DFT results

Calculations on gaseous Ni(CO)(N2)⁻ (doublet, anion of: carbonyl(dinitrogen)nickel) with ωB97X-D3(BJ) yield a Ni-C distance of 1.702 Å, a Ni-N distance (center to ligand) of 1.795 Å and a C-Ni-N angle of 180 degrees.
Calculations on gaseous Ni(CO)3(NH3) (name: amminetricarbonylnickel) with ωB97X-D3(BJ) yield a Ni-C distance (center to ligand) of 1.805 Å, a Ni-N distance of 2.136 Å, a C-Ni-C angle of 112 degrees and a C-Ni-N angle of 107 degrees.